Calculated properties

CaMg5Ta2O2N6 in #6, share: 15; PBE0 with 15% exact exchange; PBE0 band gap with 15% exact exchange: 2.83 eV